Within DFT-r2SCAN, Mg4Sc5Y (P4/mmm) is found to have a principal EFG component Vzz at the Y site of -2.15 ×10²¹ V/m² and an asymmetry parameter η of the Y EFG tensor of 0.55.
Within DFT-HSE06, LiRaLaTeO6 (F-43m) is found to have a theoretical lowest direct bandgap of 5.16 eV, a theoretical band gap including spin-orbit coupling of 5.07 eV and a theoretical smallest direct gap including spin–orbit coupling (SOC) of 5.09 eV.
CoGe2ScZr (C2/m) was studied in DFT-r2SCAN, where its Ge 4s electron count per atom (filled states) equals 1.4, its DOS-weighted average of E − EF over occupied Ge 4s states equals -9.19 eV, its Ge 4p electron count per atom (filled states) equals 3.1 and its DOS-weighted average of E − EF over occupied Ge 4p states equals -3.25 eV.
Within DFT-r2SCAN, Hf3Co (Imm2) is found to have a plasma energy of 3.27 eV, an rms band velocity at the Fermi level of 3.10 ×10⁵ m/s, a ρ0 × λ of 16.1 ×10⁻¹⁶ Ω m², a min. plasma freq. of 2.07 eV, a max. plasma freq. of 3.90 eV and a product of bulk resistivity and mean free path (ρ0λ) along the optimal axis of 11.4 ×10⁻¹⁶ Ω m².
Within DFT-HSE06, BaF11Ta2 (Ibam) is found to have a theoretical electronic band gap of 0.00 eV.
AsOSr3 (Cmcm) was studied in r²SCAN+rVV10, where its O quadrupolar coupling magnitude equals 0.703 MHz and its highest nuclear quadrupole resonance frequency of oxygen equals 0.206 MHz.
Ge4Pd2Y3 (C2/m) was studied in DFT-r2SCAN, where its colour parameter L* equals 74, its color coordinate a* equals 3, its colour coordinate b* equals 9 and its CIE 1976 a,b chroma equals 10.
CuNbPtRh (I-4m2) was studied in DFT-r2SCAN, where its bulk modulus equals 244 GPa.
Ga3MgPt4Y2 (P-4m2) was studied in DFT-r2SCAN, where its spectral extent of optical hyperbolicity equals 0.00 eV and its mean ε2 over 800–2500 nm (interband only, no Drude term) equals 43.
K3RhCl6 (P21/c) was studied in r²SCAN+rVV10, where its distance to the convex hull equals 0.0 meV per atom, its cohesive energy of the solid equals 3.43 eV atom⁻¹ and its mass density equals 2.81 g cm⁻³.
Na6NpO6 (R-3) was studied in r²SCAN+U, where its width of the fully spin-polarized energy window below the VBM equals 0.09 eV and its conduction band edge splitting ΔEc between spin channels equals 0.25 eV.
Within DFT-r2SCAN, Re2Y (P6_3/mmc) is found to have a bulk modulus of 214 GPa.
Within r²SCAN+U, O24P6TiV5 (P1) is found to have a ΔHf of -2.59 eV atom⁻¹.
CuLi5S3 (C2/c) was studied in r²SCAN + spin-orbit coupling, where its spin splitting of the valence band equals 0.00 meV, its spin-splitting coefficient αVB equals 0.00 eV Å, its spin-splitting energy ΔE (CB) equals 0.00 meV and its spin-splitting coefficient α for conduction electrons equals 0.00 eV Å.
Within DFT-r2SCAN, CoHf2Zn (P4/mmm) is found to have an ε1 at 633 nm of 8.0 and an imaginary dielectric function ε2(633 nm) of 23.
Within DFT-r2SCAN, AgLi2Se4U (P2/m) is found to have a N(EF) with SOC of 0.45 per eV per atom.
Within DFT-r2SCAN, PbPtRb (C2/m) is found to have a V/N of 32.2 A^3/atom.
Within DFT-r2SCAN, ErPt2Sn (P6_3/mmc) is found to have a second-order elastic constant C11 of 239 GPa, a second-order elastic constant C12 of 134 GPa, a second-order elastic constant C13 of 96.1 GPa, a second-order elastic constant C33 of 204 GPa and a second-order elastic constant C44 of 52.9 GPa.
Within r²SCAN + spin-orbit coupling, RbPaTiO5 (C2/c) is found to have a r2SCAN band gap with spin-orbit coupling of 3.34 eV.
GaH6Na3 (Cmc2_1) was studied in DFT-r2SCAN, where its V/N equals 14.9 A^3/atom.
Mn2Rb2S6U (C2/m) was studied in DFT-HSE06, where its theoretical lowest direct bandgap equals 0.06 eV.
O6SZr (Pnma) was studied in DFT-r2SCAN, where its ⟨q_Bader⟩(Zr) equals 2.79 e, its ⟨q_Bader⟩(S) equals 4.19 e and its ⟨q_Bader⟩(O) equals -1.16 e.
AgBiBr6Pb (P-31c) was studied in r²SCAN+rVV10, where its distance to the convex hull equals 25 meV per atom, its cohesive energy of the solid equals 2.75 eV atom⁻¹, its mass density equals 5.64 g cm⁻³ and its ΔHf (incl. SOC) equals -0.712 eV atom⁻¹.
Within DFT-HSE06, AgCrS4Zr (P2_1/m) is found to have a theoretical electronic band gap of 0.00 eV.
K2O6PdRh2 (C2/m) was studied in DFT-r2SCAN, where its r²SCAN bandgap excluding SOC equals 1.06 eV.
BaMg2RhZn (P4/mmm) was studied in DFT-r2SCAN, where its bare intraband plasma frequency ħω_p equals 4.18 eV, its position of the lowest plasmon resonance equals 9.87 eV, its total solar absorptance of an opaque surface equals 55 %, its daylight transmittance of a 10 nm film equals 36 %, its spectral extent of optical hyperbolicity equals 0.00 eV and its mean ε2 over 800–2500 nm (interband only, no Drude term) equals 5.5.
Within DFT-HSE06, Cl6Cu2Ga (P-1) is found to have a theoretical lowest direct bandgap of 1.38 eV.
Au3CaSi (P4/nmm) was studied in DFT-r2SCAN, where its bulk modulus equals 94 GPa.
Ba2ZnFe2F14 (Pc) was studied in r²SCAN+U, where its ΔHf equals -2.87 eV atom⁻¹.
Ag2Cl12Pb5 (C2/m) was studied in r²SCAN+rVV10, where its closest Ag–Cl contact distance equals 2.63 Å and its closest Pb–Cl contact distance equals 2.77 Å.
AcGe2PaPt2 (P-3m1) was studied in DFT-r2SCAN, where its theoretical electronic band gap equals 0.00 eV.
Within DFT-r2SCAN, AlIr5Mg2Si2 (P4/mbm) is found to have a ΔHf of -0.67 eV atom⁻¹.